Calculated properties

Crystal	Symmetry	Case	Functional	Result
WHfSi₂C₄	P3m1, no. 156	Ga_Si defect (site 1 of 2), 1 of 8 replaced	r2SCAN+SOC	density of states N(E) averaged over approximately EF ± 0.4 eV 0.314 states/eV per atom
Mg₃BN₃	P4/mmm, no. 123	-	GW (G0W0 from HSE06)	calculated width of the largest electronic gap close to EF 1.425 eV; calculated occupied-unoccupied gap 1.425 eV
ZnNiTi₄	P4/mmm, no. 123	(110) surface, 4.2 Å slab	HSE06	calculated Eg 0.00 eV
PdMoHf₄	P4/mmm, no. 123	(110) surface, 7.0 Å slab	r²SCAN	calculated Eg 0.00 eV